Computed values

## an isolated pair of neutral Na and Pd atoms, lowest electronic state found, classical scattering by the repulsive part of the potential, by centre-of-mass energy
scalar-relativistic CCSD(T) results
remark: not checked against measurements; less sure, as one determinant describes the pair poorly
momentum-transfer cross section at 300 eV: 2.02 Å²
momentum-transfer cross section at 1000 eV: 1.00 Å²
momentum-transfer cross section at 3000 eV: 0.474 Å²

## neutral Zn atom interacting with a neutral Mo atom in vacuum, lowest electronic state found, classical scattering, repulsive part of the potential, vs. center-of-mass energy
scalar-relativistic ωB97M-V results
remark: not checked against measurements
momentum-transfer cross section at 100 eV: 4.14 Å²
momentum-transfer cross section at 300 eV: 2.55 Å²
momentum-transfer cross section at 1000 eV: 1.41 Å²
momentum-transfer cross section at 3000 eV: 0.763 Å²

## neutral Mg atom interacting with a neutral Si atom in vacuum, lowest electronic state found, classical scattering, repulsive part of the potential, vs. center-of-mass energy
scalar-relativistic PBE0 results
remark: not checked against measurements
momentum-transfer cross section at 100 eV: 2.54 Å²
momentum-transfer cross section at 300 eV: 1.38 Å²
momentum-transfer cross section at 1000 eV: 0.603 Å²
momentum-transfer cross section at 3000 eV: 0.237 Å²

## neutral Cr atom interacting with a neutral Sr atom in vacuum, lowest electronic state found, classical scattering, repulsive part of the potential, vs. center-of-mass energy
scalar-relativistic CCSD(T) results
remark: not checked against measurements; less sure, as one determinant describes the pair poorly
momentum-transfer cross section at 100 eV: 3.93 Å²
momentum-transfer cross section at 300 eV: 2.43 Å²
momentum-transfer cross section at 1000 eV: 1.31 Å²
momentum-transfer cross section at 3000 eV: 0.651 Å²

## an isolated pair of neutral Fe and Cs atoms, lowest electronic state found, classical scattering by the repulsive part of the potential, by centre-of-mass energy
scalar-relativistic PBE0 results
remark: not checked against measurements
momentum-transfer cross section at 100 eV: 4.37 Å²
momentum-transfer cross section at 300 eV: 2.77 Å²
momentum-transfer cross section at 1000 eV: 1.52 Å²
momentum-transfer cross section at 3000 eV: 0.802 Å²

## neutral Ti atom interacting with a neutral Bi atom in vacuum, lowest electronic state found, classical scattering, repulsive part of the potential, vs. center-of-mass energy
scalar-relativistic CCSD(T) results
remark: not checked against measurements; a point of its curve is missing
momentum-transfer cross section at 100 eV: 5.10 Å²
momentum-transfer cross section at 300 eV: 3.11 Å²
momentum-transfer cross section at 1000 eV: 1.66 Å²
momentum-transfer cross section at 3000 eV: 0.878 Å²

## neutral S atom interacting with a neutral Au atom in vacuum, lowest electronic state found, classical scattering, repulsive part of the potential, vs. center-of-mass energy
scalar-relativistic Hartree-Fock results
remark: not checked against measurements
momentum-transfer cross section at 100 eV: 4.13 Å²
momentum-transfer cross section at 300 eV: 2.61 Å²
momentum-transfer cross section at 1000 eV: 1.42 Å²
momentum-transfer cross section at 3000 eV: 0.723 Å²

## neutral Sc atom interacting with a neutral Ti atom in vacuum, lowest electronic state found, classical scattering, repulsive part of the potential, vs. center-of-mass energy
scalar-relativistic ωB97M-V results
remark: not checked against measurements
momentum-transfer cross section at 100 eV: 3.21 Å²
momentum-transfer cross section at 300 eV: 1.88 Å²
momentum-transfer cross section at 1000 eV: 0.969 Å²
momentum-transfer cross section at 3000 eV: 0.452 Å²

## neutral Sc atom interacting with a neutral Co atom in vacuum, lowest electronic state found, classical scattering, repulsive part of the potential, vs. center-of-mass energy
scalar-relativistic CCSD(T) results
remark: not checked against measurements
momentum-transfer cross section at 100 eV: 2.87 Å²
momentum-transfer cross section at 300 eV: 1.79 Å²
momentum-transfer cross section at 1000 eV: 0.992 Å²
momentum-transfer cross section at 3000 eV: 0.497 Å²

## an isolated pair of neutral Ni and Kr atoms, lowest electronic state found, classical scattering by the repulsive part of the potential, by centre-of-mass energy
scalar-relativistic MP2 results
remark: not checked against measurements; less sure, as one determinant describes the pair poorly; far from CCSD(T), as second order isn't enough
momentum-transfer cross section at 100 eV: 3.67 Å²
momentum-transfer cross section at 300 eV: 2.35 Å²
momentum-transfer cross section at 1000 eV: 1.33 Å²
momentum-transfer cross section at 3000 eV: 0.678 Å²

## neutral Ca atom interacting with a neutral As atom in vacuum, lowest electronic state found, classical scattering, repulsive part of the potential, vs. center-of-mass energy
scalar-relativistic CCSD(T) results
remark: not checked against measurements
momentum-transfer cross section at 100 eV: 3.95 Å²
momentum-transfer cross section at 300 eV: 2.32 Å²
momentum-transfer cross section at 1000 eV: 1.13 Å²
momentum-transfer cross section at 3000 eV: 0.557 Å²

## neutral Be atom interacting with a neutral Mg atom in vacuum, lowest electronic state found, classical scattering, repulsive part of the potential, vs. center-of-mass energy
scalar-relativistic Hartree-Fock results
remark: not checked against measurements
momentum-transfer cross section at 100 eV: 1.48 Å²
momentum-transfer cross section at 300 eV: 0.705 Å²
momentum-transfer cross section at 1000 eV: 0.246 Å²
momentum-transfer cross section at 3000 eV: 0.0764 Å²

## neutral F atom interacting with a neutral Cd atom in vacuum, lowest electronic state found, classical scattering, repulsive part of the potential, vs. center-of-mass energy
scalar-relativistic CCSD(T) results
remark: not checked against measurements
momentum-transfer cross section at 100 eV: 3.12 Å²
momentum-transfer cross section at 300 eV: 1.83 Å²
momentum-transfer cross section at 1000 eV: 0.918 Å²
momentum-transfer cross section at 3000 eV: 0.426 Å²

## neutral Li atom interacting with a neutral S atom in vacuum, lowest electronic state found, classical scattering, repulsive part of the potential, vs. center-of-mass energy
scalar-relativistic PBE0 results
remark: not checked against measurements
momentum-transfer cross section at 100 eV: 1.39 Å²
momentum-transfer cross section at 300 eV: 0.672 Å²
momentum-transfer cross section at 1000 eV: 0.247 Å²
momentum-transfer cross section at 3000 eV: 0.0761 Å²

## neutral Sc atom interacting with a neutral Ba atom in vacuum, lowest electronic state found, classical scattering, repulsive part of the potential, vs. center-of-mass energy
scalar-relativistic LDA results
remark: not checked against measurements
momentum-transfer cross section at 100 eV: 4.81 Å²
momentum-transfer cross section at 300 eV: 2.90 Å²
momentum-transfer cross section at 1000 eV: 1.47 Å²
momentum-transfer cross section at 3000 eV: 0.751 Å²

## neutral S atom interacting with a neutral Br atom in vacuum, lowest electronic state found, classical scattering, repulsive part of the potential, vs. center-of-mass energy
scalar-relativistic CCSD(T) results
remark: not checked against measurements
momentum-transfer cross section at 100 eV: 3.83 Å²
momentum-transfer cross section at 300 eV: 2.23 Å²
momentum-transfer cross section at 1000 eV: 1.08 Å²

## neutral Sr atom interacting with a neutral Ru atom in vacuum, lowest electronic state found, classical scattering, repulsive part of the potential, vs. center-of-mass energy
scalar-relativistic PBE0 results
remark: not checked against measurements
momentum-transfer cross section at 100 eV: 4.53 Å²
momentum-transfer cross section at 300 eV: 3.00 Å²
momentum-transfer cross section at 1000 eV: 1.70 Å²
momentum-transfer cross section at 3000 eV: 0.887 Å²

## an isolated pair of neutral Si and Sb atoms, lowest electronic state found, classical scattering by the repulsive part of the potential, by centre-of-mass energy
scalar-relativistic CCSD(T) results
remark: not checked against measurements; the basis may hold a barely bound electron too tightly
momentum-transfer cross section at 3000 eV: 0.591 Å²

## neutral Mo atom interacting with a neutral Sb atom in vacuum, lowest electronic state found, classical scattering, repulsive part of the potential, vs. center-of-mass energy
scalar-relativistic MP2 results
remark: not checked against measurements; less sure, as one determinant describes the pair poorly
momentum-transfer cross section at 100 eV: 5.43 Å²
momentum-transfer cross section at 300 eV: 3.41 Å²
momentum-transfer cross section at 1000 eV: 1.89 Å²
momentum-transfer cross section at 3000 eV: 1.03 Å²

## neutral Ne atom interacting with a neutral Ba atom in vacuum, lowest electronic state found, classical scattering, repulsive part of the potential, vs. center-of-mass energy
scalar-relativistic LDA results
remark: not checked against measurements; the basis may hold a barely bound electron too tightly
momentum-transfer cross section at 3000 eV: 0.496 Å²

## an isolated pair of neutral H and Al atoms, lowest electronic state found, classical scattering by the repulsive part of the potential, by centre-of-mass energy
scalar-relativistic PBE0 results
remark: not checked against measurements
momentum-transfer cross section at 100 eV: 0.642 Å²
momentum-transfer cross section at 300 eV: 0.226 Å²
momentum-transfer cross section at 1000 eV: 0.0631 Å²

## an isolated pair of neutral Ti and Rh atoms, lowest electronic state found, classical scattering by the repulsive part of the potential, by centre-of-mass energy
scalar-relativistic LDA results
remark: not checked against measurements
momentum-transfer cross section at 100 eV: 3.57 Å²
momentum-transfer cross section at 300 eV: 2.34 Å²
momentum-transfer cross section at 1000 eV: 1.34 Å²
momentum-transfer cross section at 3000 eV: 0.690 Å²

## neutral C atom interacting with a neutral Pb atom in vacuum, lowest electronic state found, classical scattering, repulsive part of the potential, vs. center-of-mass energy
scalar-relativistic LDA results
remark: not checked against measurements
momentum-transfer cross section at 100 eV: 2.94 Å²
momentum-transfer cross section at 300 eV: 1.75 Å²
momentum-transfer cross section at 1000 eV: 0.879 Å²
momentum-transfer cross section at 3000 eV: 0.408 Å²

## neutral Ti atom interacting with a neutral Ba atom in vacuum, lowest electronic state found, classical scattering, repulsive part of the potential, vs. center-of-mass energy
scalar-relativistic PBE0 results
remark: not checked against measurements
momentum-transfer cross section at 100 eV: 4.73 Å²
momentum-transfer cross section at 300 eV: 2.89 Å²
momentum-transfer cross section at 1000 eV: 1.48 Å²
momentum-transfer cross section at 3000 eV: 0.765 Å²